{"formula": "GaTeSiAs", "case": "atomically thin sheet, parallel bilayer, Te-on-Si stacking", "xc": "HSE12", "remark": "doubtful", "electron affinity [eV]": 4.38}